Calculated properties

Formula & Space group & Case & Functional & Remark & ΔE_sub [eV] \\
\hline
HfRhNi2 & #123 & palladium substitutional on rhodium, substitution level 1/8 & N12 & doubtful: it includes the strain energy of another functional's geometry & -0.09 \\
Y5Si3 & #193 & beryllium substitutional on silicon, substitution level 1/18 & PET-MAD-S 1.6 (machine-learned potential) & - & 2.34 \\